Calculated properties

one W atom coadsorbed with 0.25 monolayer of Cl on Cu(100) / RPBE (remark: not checked against measurements; the search for paths was incomplete; the adatom is metastable, as it's lower once it enters or rearranges the surface; it may sink or react before it hops; a saddle lies slightly off the traced path; functionals disagree on its spin; the added element's arrangement is assumed) / lowest hopping diffusion barrier: 2.376 eV